{"compound": "SiS", "space_group": "Cmc21", "method": "r²SCAN+D4", "r2SCAN-BTE phonon thermal conductivity at 300 K, maximised over all directions [W m-1 K-1]": 16.34}
{"compound": "RuWN2", "space_group": "P63/mmc", "method": "r²SCAN+rVV10", "computed energy band gap [eV]": 0.0}
{"compound": "Bi5Pd2Ge3Sb5O30", "space_group": "C2, No. 5", "method": "r²SCAN+rVV10", "cell volume per atom [Å^3/atom]": 13}
{"compound": "K2PdPt3S6", "space_group": "R-3m, No. 166", "method": "optB86b-vdW", "magnetization M [Bohr magnetons per atom]": 0.0}